First-principles data

Compound	Symmetry	Case	Theory	Result
BaErCuS3	Cmcm	at 600 K	r2SCAN	median v_g (heat carriers, highest-κ direction) 1.5 km s⁻¹; median lifetime of heat-carrying phonons along the direction of highest thermal conductivity 4.8 ps
BiCuSe2	Pnma	at 300 K	r²SCAN+rVV10	median v_g (heat carriers, highest-κ direction) 1.1 km s⁻¹; median lifetime of heat-carrying phonons along the direction of highest thermal conductivity 26 ps
Cu2NiGeO4	P2/m, No. 10	for T = 300 K	r²SCAN+U	v_median of heat carriers along the axis of smallest κ 2.5 km s⁻¹; κ-weighted median phonon lifetime for transport along the least conductive direction 33 ps
3R-tungsten disulphide	-	for T = 300 K	r²SCAN+rVV10	median v_g (heat carriers, highest-κ direction) 2.5 km s⁻¹; median lifetime of heat-carrying phonons along the direction of highest thermal conductivity 66 ps